Simulation summary

| Formula | Case | Functional | Remark | Cu-H bond distance [Å] | Lower end of the Cu–Cu bond-length range [Å] | max. Cu-Cu bond distance [Å] |
|---|---|---|---|---|---|---|
| Cu(110) (clean surface) | surface Cu atom (bonded to H and 7 Cu; 0.1 Å above the adsorbate-free surface's top heavy atom; one of 2 alike) beside the adsorbed product of the step NH3 → NH2* + H* (NH3 dissociates at a bond to H), θ = 0.93 nm⁻² | r2SCAN+rVV10 | the product may have lower forms | 1.64 | 2.45 | 2.54 |